CO2 (Cc) by r²SCAN → formation energy from the elements -0.90 eV per atom
Cs2RuF6 (Fm-3m) by r²SCAN → formation energy from the elements -2.59 eV per atom